DFT results

Q: What does LAK with a full core hole on r²SCAN geometries give for an O atom (neighbours Ga at 1.86 Å (which has 4 O), In at 2.20 Å (6 O), In at 2.22 Å (5 O), In at 2.29 Å (5 O)) in low-density amorphous structure of InGaZnO₄ at 5.53 grams per cubic centimetre (defect-free, quenched sample 1, 1 eV broadening, energy scale calibrated to ZnO's measured peak) (remark: not checked against measurements; a learned potential made the glass)?
A: The O K-edge absorption intensity at the top of peak 1 of 3 (as a cross section) is 1.00 Mb, the oxygen K-edge photoabsorption cross section at peak 2 of 3 is 0.66 Mb and the O K-edge XAS peak height (absolute cross section, 3rd of 3 peaks) is 0.77 Mb.